Q: What does rev-vdW-DF2 give for a 2D form of C (bilayer, parallel stacking, C over C) (remark: doubtful)?
A: The WF is 4.43 eV.

Task: estimate the PBE+D2 result for a 2D form of NbS₂ (bilayer, 180° twist, S on top of S).
Answer: WF 5.38 eV